Computed values

Q: What does LDA (VWN) give for Pd3Pt (P-6m2) (remark: doubtful: it includes the strain energy of another functional's geometry)?
A: The energy relative to the Pm-3m phase is 30.09 meV/atom.